{"compound": "Ni₈ZnSi₂(010) surface", "space_group": "Immm", "system": "9.3 Å film", "method": "rMS-RPBEl", "remark": "doubtful: it includes the strain energy of another functional's geometry", "γ_surf [J m⁻²]": 2.3}
{"compound": "ordered Mg₀.₅Zn₀.₅Se(100) surface", "space_group": "Pmn2₁", "system": "6.1 Å film", "method": "LDA", "remark": "doubtful: it includes the strain energy of another functional's geometry", "γ_surf [J m⁻²]": 0.6}